Calculated properties

Formula, Space group, System, Functional, Calculated band gap [eV], expt.
rhombohedral NbTe2H, "R3m, no. 160", -, PBEsol+DMFT, 1.1, -
tetragonal Sr2Cr2OSe2F2, "I4/mmm, no. 139", at 12 GPa, PBEsol+SOC, 0.0, -
monoclinic Sn2S3Te, "Pm, no. 6", -, HSE06+D3(BJ), 0.5, -
hexagonal close-packed Al, -, +1.6% uniaxial deformation along [0001], HSE, 0.0, "unstrained Al (phase not stated): band gap = 0 eV (a metal, no gap)"
YGaP2, P-4m2, -, HSE06@PBE, 1.0, -
Ti3Ru, Fm-3m, -, HSE, 0.0, -
trigonal Gd3As2Bi, "P-3m1, no. 164", -, HISS, 0.0, -
orthorhombic Mo4Pt3Cu, "Cmm2, no. 35", -, rev-vdW-DF2, 0.0, -
monoclinic KSePTe, "Cc, no. 9", -, M06, 2.4, -
rhombohedral HfSi5C6, "R3, no. 146", "ε_biax = +3% in the (0001) plane, all other strains zero", evGW@r²SCAN, 2.4, -
tetragonal NaLiSrSiO4, "I-4, no. 82", under biaxial strain of -1% in the (001) plane, r²SCAN, 5.4, -
tetragonal BaAg2Si2, "I4/mmm, no. 139", under biaxial strain of -1% in the (110) plane, HSE, 0.0, -
orthorhombic Fr2NaGaCl3F3, "Fmm2, no. 42", -, r²SCAN, 4.2, -
BaZrAsPO8, Cm, -2.4% biaxial strain in the (001) plane, mBJ, 5.3, -
antifluorite Na2O, -, -, PBE0-1/3, 5.0, -
Zn3As2O8, P-1, -, LDA, 2.1, -
cubic Li3Tl, "Fm-3m, no. 225", at 3 GPa, AM05, 0.0, -
tetragonal HgPbSe2, "P-4m2, no. 115", under biaxial strain of +1% in the (110) plane, M11, 4.6, -
δ-Al3Ni2, P-3m1, +2.25% shear strain between [0001] and [11-20], r²SCAN+rVV10, 0.0, -
monoclinic Ba3In2As2P2, "C2, no. 5", -, HSE, 1.6, -
hexagonal HfSiC2, "P63mc, no. 186", -, TASK, 1.7, -
orthorhombic TaVSi, "Imma, no. 74", -, optPBE-vdW, 0.0, -
Al2NP, Pmc21, -3% uniaxial strain along [010], HSE, 1.6, -
Y2CoPtB, P4/mmm, +3% biaxial strain in the (110) plane, HSE, 0.0, -